Calculated properties

SnVF5 [Immm], no spin
functional: PBEsol
electronic DOS in a window of about ±0.4 eV centered on the Fermi energy: 0.906 states/eV per atom
energy relative to the ferromagnetically initialized configuration: 732.5 meV per V atom